Computed values

- Mg5Pt6Al [No. 71], Pt_Mg^0 (site 2 of 3), 24-atom cell: r²SCAN mean density of states in a window of roughly ±0.4 eV centred on EF 0.237 states/eV per atom
- Ti2NbMo3 [C2], Fe substituting for Mo (next to 6 Mo, 4 Nb and 4 Ti), 1 in 12: PBEsol mean density of states in a window of roughly ±0.4 eV centred on EF 0.941 states/eV per atom
- Co3NiAs3S5 [R3], neutral As vacancy, 24-atom cell: r²SCAN mean density of states in a window of roughly ±0.4 eV centred on EF 0.300 states/eV per atom, spin polarization near EF 55.14 %, cell spin magnetic moment 2.999 Bohr magnetons, maximum local spin moment 1.232 Bohr magnetons
- Lu3Ru2Ni [No. 123]: HSE06 mean density of states in a window of roughly ±0.4 eV centred on EF 0.365 states/eV per atom
- NbGe2 [P3212], W substituting for Nb, 1 in 9: optB86b-vdW mean density of states in a window of roughly ±0.4 eV centred on EF 0.358 states/eV per atom
- Sr2YAg2 [P4/mbm], Cd substituting for Ag, 1 in 12: r²SCAN mean density of states in a window of roughly ±0.4 eV centred on EF 0.856 states/eV per atom
- triiron aluminide [No. 225], Li_Fe (next to 8 Fe), 1 in 24: r²SCAN mean density of states in a window of roughly ±0.4 eV centred on EF 0.724 states/eV per atom, spin polarization near EF -52.62 %, cell spin magnetic moment 57.18 Bohr magnetons, maximum local spin moment 2.726 Bohr magnetons
- TiV2 [No. 227], Ta_Ti, 1 in 8: r²SCAN mean density of states in a window of roughly ±0.4 eV centred on EF 2.108 states/eV per atom